We ran DFT-r2SCAN on NbCoP (Pnma) and found that its mean Co spin magnetic moment including the spin polarization it induces is 0.76 μ_B.